DFT results

Compound; Symmetry; Case; Theory; Result
YCu3(OH)6Cl3; P-3m1; -; r²SCAN; volume 11.7 Å³/atom
Cu2Cd3P10; R3m; -; GGA-PBE; formation energy -0.15 eV/atom
Au2SnBr2F4; #69; -; HSE; computed band gap 0.30 eV
C3H3S2I; #2; -; r²SCAN+D4; computed band gap 1.52 eV
SrAgSeF; #129; -; r²SCAN+rVV10; computed band gap 1.56 eV
Zr2V3Ga; #194; -; r²SCAN; volume 17.2 Å³/atom
HoOBr; #129; -; GGA-PBE; "density 6.25 g/cm³; energy above competing phases -66 meV/atom"
MnSiN2; #122; -; r²SCAN; "largest atomic moment 3.79 μB; magnetisation 0.00 T; lead of parallel spins over the best other order -351 meV per magnetic atom"
BaZnAsF; P4/nmm; -; r²SCAN; "density 5.75 g/cm³; energy above competing phases -25 meV/atom; cohesive energy 3.93 eV/atom"
RbTlBi2S4; #166; -; r²SCAN+rVV10; "density 6.30 g/cm³; energy above competing phases 0 meV/atom; cohesive energy 3.29 eV/atom"
Ni2TaSn; Fm-3m; -; r²SCAN; formation energy -0.17 eV/atom
Mn2(PO4)(OH)·5H2O; P1; -; r²SCAN+U+rVV10; computed band gap 3.46 eV
TaOs; P4/mmm; -; r²SCAN; bulk modulus 303 GPa
Np2Ru2Sn; #127; -; r²SCAN; net magnetic moment 1.24 μB/atom
Fe2Ga2S5; #164; -; HSE; computed least direct gap 2.11 eV
HfRuGe; #46; -; GGA-PBE; net magnetic moment 0.00 μB/atom
In3Ta5O17; P-1; -; r²SCAN; "computed least direct gap 3.77 eV; computed band gap with spin-orbit coupling 3.75 eV"
CsBH4S4; #9; start: r²SCAN; G₀W₀@r²SCAN; "least direct gap by G0W0 from r2SCAN 6.58 eV; excess of the least direct gap over the band gap by G0W0 from r2SCAN 0.08 eV"
Tl3MnFeSe4; #1; -; r²SCAN; net magnetic moment 0.00 μB/atom
KCuMn3S4; #46; -; GGA-PBE; net magnetic moment 0.00 μB/atom
MnHfO3; #161; -; r²SCAN+U; formation energy -3.11 eV/atom
arsenopyrite-type RhSb2; -; -; the RPA on formation and cohesion (on PBEsol's orbitals); "formation energy by the RPA -0.52 eV per atom; cohesive energy by the RPA 4.12 eV per atom"
ordered Cs0.5Li0.5Cl; #129; -; r²SCAN0; formation energy -2.20 eV/atom
BaSrMn2P4; #38; -; r²SCAN; net magnetic moment 0.00 μB/atom